First-principles data

wurtzite-structure GaN with 8.33% of its cation sites occupied by Fe, zero stress, one Ga44Fe4N48 special quasirandom structure (SQS) by HSE06 on r2SCAN+rVV10 geometries (remark: this method missed its lab check) -> calculated E_g (counting any defect levels) 2.9 eV